Simulation summary

PET-OMat-S+D3(BJ) (machine-learned potential) gives KPS2 (space group P-3m1) a ΔH<sub>f</sub> of -0.52 eV per atom.

vdW-DF predicts that B<sub>3</sub>PAsSb (space group No. 44) has a softest optical mode frequency at q = 0 (negative if unstable) of 139.8 1/cm.

HSE06 predicts that ordered Cd<sub>0.4</sub>Zn<sub>0.6</sub>O (space group No. 160) has a calculated smallest direct gap of 1.200 eV. As measured, Cd0.4Zn0.6O (alloy, wurtzite, P63mc) has an optical gap of 2.95 eV (direct, electrodeposited polycrystalline film, optical transmission).

PET-MAD-S 1.6 (machine-learned potential) gives CsLiHgS<sub>2</sub> (space group No. 119) a volume per atom of 26.1 Å³ per atom.

vdW-DF-C09 gives TiTaNbRu<sub>3</sub> (space group No. 99) (remark: doubtful: it includes the strain energy of another functional's geometry) a ΔH<sub>f</sub> of -0.43 eV per atom.

r²SCAN predicts that In<sub>2</sub>AlGaS<sub>4</sub> (space group No. 5) has an isotropic aggregate V<sub>P</sub> of 3.070 km s⁻¹, a polycrystalline shear wave velocity of 1.654 km s⁻¹ and an elastic-constant Debye temperature T<sub>D</sub> of 188.5 K.

MEAM (force field) gives Co<sub>3</sub>NiFe<sub>4</sub> (space group No. 229) a Voigt–Reuss–Hill shear modulus of 68.54 GPa, an isotropic Young's modulus in the Voigt–Reuss–Hill (VRH) scheme of 185.5 GPa, an elastic modulus C<sub>11</sub> of 236.1 GPa, an elastic modulus C<sub>12</sub> of 198.3 GPa, an elastic modulus C<sub>44</sub> of 149.6 GPa and a Hill-averaged Poisson ratio of 0.353.

HSE06 predicts that Sc4N2SbTe (space group P-6m2) has a calculated energy band gap of 0.00 eV.

HSE06 predicts that AlSn<sub>2</sub>GeC<sub>3</sub>N (space group No. 6) has an average distance from Sn to its 4 nearest neighbors of 2.136 Å and an average distance from Ge to its 4 nearest neighbors of 1.988 Å.

r²SCAN predicts that tetragonal rutile SnO<sub>2</sub> (+3% biaxial strain in the (100) plane) has a softest optical mode frequency at q = 0 (negative if unstable) of 140.2 1/cm.

r²SCAN gives MgHfZnGa (space group No. 47) a calculated density of 8.094 g/cm³, a mean nearest-neighbour distance of 2.842 Å, a cell parameter a of 3.881 Å, a cell length b of 4.152 Å, a c of 4.302 Å and an average distance from the Hf site to its 12 nearest neighbors of 2.909 Å.

HSE06 gives Au4AgSn3 (space group Pmm2) (+2% uniaxial strain along [001], other dimensions held) a density of electronic states g(E) within roughly 0.2 eV on either side of the Fermi level of 0.342 states/eV per atom, a strain energy per atom of 2.901 meV per atom and a uniaxial tensile stress (negative in compression) of 1.953 GPa.